DFT results

| crystal | symmetry | case | functional | result |
|---|---|---|---|---|
| Ca3SiO | Imma | Ti substituting for Ca (11-fold site), 16.7% Ti | r2SCAN | total magnetization of the cell 2 μ_B; largest atomic spin magnetic moment 1.216 μ_B |
| tetragonal Cu-Sn compound CuSn4 | P4/nbm, #125 | (101) face, 6.4 Å thick film | r²SCAN+SOC | computed band-gap energy 0.00 eV |
| CsYSnCl6 | P312 | (11-20) surface, 3.6 Å film | r2SCAN | computed band-gap energy 3.38 eV |
| triclinic La-Ni-Cu compound LaNiCu2 | P-1, #2 | (001) face, 18.0 Å thick film | r2SCAN | E_vac − EF 3.89 eV |